When a sheet of Sn₂Ge₂Se₅S₃ (in-plane εxx = εyy = -1.2%) is calculated with PET-MAD-S 1.6 (machine-learned potential), the strain energy is 3.535 meV atom⁻¹ and the avg. in-plane σ2D (tension > 0) is -1.239 N/m.